r2SCAN meta-GGA predicts that the (100) MnCo$_{2}$Ga$_{4}$ surface (space group P4/mmm) has a surface energy of 1.48 J/m^2.
a calculation of effective masses (r2SCAN on HSE06's structure, without spin-orbit coupling) predicts that K2MgSiTe4 (space group I-42m, #121) has an energy separation between the highest and second-highest valence bands at the VBM k-point of 0.30 eV.
r2SCAN meta-GGA gives Zr$_{4}$MoN$_{4}$ (space group I4/m) a ΔE$_{f}$ of -1.58 eV atom⁻¹.
r2SCAN meta-GGA gives MoIr2 (space group Pnma) a density of 18.30 g/cm^3, a decomposition energy ΔE$_{d}$ (compound minus competing phases) of -8 meV/atom, an energy of cohesion of 6.99 eV atom⁻¹ and a DOS at E$_{F}$ of 0.39 per eV per atom.